First-principles data

formula & space group & system & theory & remark & result \\
\hline
rhombohedral ordered Sc$_{0.4}$Al$_{0.4}$Ga$_{0.2}$N & R$\bar{3}$m, rhombohedral & - & DFT-PBEsol & - & K$_0$ 232 GPa \\
orthorhombic Zr$_2$Mo$_2$CN$_3$ & Imm2, orthorhombic & - & DFT-r2SCAN & doubtful: it includes the strain energy of another functional's geometry & ΔH$_f$ -0.81 eV per atom \\
monoclinic Cu$_2$CdSnSeTe$_3$ & Cm, monoclinic & uniaxial strain ε = -1% along [100] & DFT-HSE06 & - & theoretical VBM–CBM gap 0.60 eV \\
trigonal IrCu$_4$Ag & P3m1, trigonal & uniaxial strain ε = +1% along [11$\bar{2}$0] & DFT-r2SCAN & - & unit-cell parameter a 2.647 angstrom; c lattice constant 12.89 angstrom; density 11.68 g/cm3; nearest-neighbor distance averaged over all atoms 2.556 angstrom; min. Ir–1NN distance 2.629 angstrom; largest Ir–ligand distance in the first coordination shell 2.928 angstrom \\
Ru3PtNiAl5 & P4mm & +1.5% shear strain between [001] and [100] & DFT-PBEsol & - & density of states N(E) averaged over approximately E$_F$ ± 0.2 eV 0.434 states/eV per atom; ΔE vs. the undeformed cell 1.030 meV atom⁻¹; shearing stress (τ) 1.687 GPa \\
cubic ordered Fe$_2$CoSi$_{0.25}$Ge$_{0.75}$ & P$\bar{4}$3m, cubic & - & PBEsol+DMFT & - & theoretical VBM–CBM gap 0.00 eV \\
TlZnI3 & C2/m & - & DFT-HSE06 & - & theoretical direct band gap 3.753 eV; median optical excitation energy 6.268 eV \\
rhombohedral Cd$_6$S$_5$Te & R3, rhombohedral & - & B3LYP & - & theoretical direct band gap 2.129 eV \\